Simulation summary

PET-OMat-S (machine-learned potential) predicts that Mg2Cd3S5 (space group R3m) (at 2 GPa) has an average volume per atom of 24 Å^3/atom.
SCAN gives tetragonal Ti₂SiC (space group P4/mmm, no. 123) an average volume per atom of 13 Å^3/atom.
r2SCAN+rVV10 predicts that rhombohedral Y₃Si₂ (space group R-3m, no. 166) has an average volume per atom of 30 Å^3/atom.
SevenNet-l3i5 (machine-learned potential) gives tetragonal NiAu₄Li (space group P4/mmm, no. 123) a bulk elastic modulus of 105 GPa.
OFR2 predicts that monoclinic Ag₂In₂Se₃S (space group Pm, no. 6) (uniaxial [010] strain of +2%, laterally clamped) has a computed E_gap of 0.0 eV.
RPA@r2SCAN predicts that orthorhombic PdPtAg₂ (space group F222, no. 22) has a ΔH_mix relative to PdAg (I41/amd) and PtAg (I41/amd) of 2.340 meV per atom.
evGW0@r2SCAN predicts that tetragonal AgInTe₂ (space group I-42d, no. 122) (biaxially strained by -2.4% in the (100) plane) has a computed direct band gap of 0.927 eV. When unstrained AgInTe2 (I-42d) is measured, the smallest direct gap is 1.12 eV (300 K, absorption).
HSE predicts that CoMoCu (space group P4/nmm) (on the lattice of TiMoCu) has an electronic density of states near the Fermi level (within about 0.2 eV) of 0.381 states/eV per atom.